Computed values

- gaseous TaF5(C2H4), name: (ethylene)pentafluorotantalum: ωB97M-V//ωB97X-D3(BJ) ΔE_relax (anion, neutral geometry → anion geometry) -1.20 eV
- PH3 on an isolated h-BN monolayer (no support), coverage 0.74 per nm², intact: r²SCAN+rVV10 surface distortion energy 0.00 eV, adsorbate strain energy (distortion/interaction analysis) 0.00 eV, interaction energy of the deformed adsorbate and surface -0.19 eV, adsorption energy contribution from nonlocal vdW correlation -0.11 eV, change in vibrational zero-point energy (ZPE) due to adsorption 0.03 eV, highest-frequency harmonic mode of the adsorbate 2398 cm-1
- electrode reaction [PtCl3(OH)2(H2O)]⁻ + 2 H⁺ + 2 e⁻ = [PtCl3(H2O)]⁻ + 2 H2O in water: LC-ωPBE-D3(BJ)/SMD//B3LYP-D4 with no outer waters (remark: the same calculation in ωB97M-V/SMD missed its lab check; the method's mean absolute error on like measurements is 0.44 V; a species may have a lower form) standard electrode potential vs SHE 1.27 V
- Si(111) with a full layer of H, one on each top Si atom, etch step (*Si)SiH(OH)2 + H2O(g) → *SiH + SiH(OH)3(g) (H2O breaking the last Si-Si back bond), 1.15 nm² cell: transition-state theory on RPBE//r²SCAN+rVV10 (remark: r2SCAN+rVV10 missed its lab check on barriers) log10 of the rate per empty site in s⁻¹ for gas-phase reactant at 1 Torr crossing the barrier at 25 °C -18.7, log10 of the rate per empty site in s⁻¹ for gas-phase reactant at 1 Torr crossing the barrier at 250 °C -9.8, log10 of the rate per empty site in s⁻¹ for gas-phase reactant at 1 Torr crossing the barrier at 600 °C -5.0